## WTeBr4 [I4]
r2SCAN+rVV10 results
density ρ: 5.32 g cm⁻³
decomposition energy (negative if stable): 75 meV/atom
energy of cohesion: 3.19 eV atom⁻¹

## Li4TiS3Br2 [Imm2]
r²SCAN results
density ρ: 3.05 g cm⁻³
decomposition energy (negative if stable): 36 meV/atom
energy of cohesion: 3.84 eV atom⁻¹

## LiMgN [F-43m]
vdW-DF3-opt2 results
density ρ: 2.45 g cm⁻³
decomposition energy (negative if stable): -69 meV/atom
observed: LiMgN (antifluorite type): density 2.41 g/cm³

## La2B3N3 [Imm2]
r²SCAN results
density ρ: 5.58 g cm⁻³
decomposition energy (negative if stable): 191 meV/atom
total density of states (TDOS) at E_F: 0.22 per eV per atom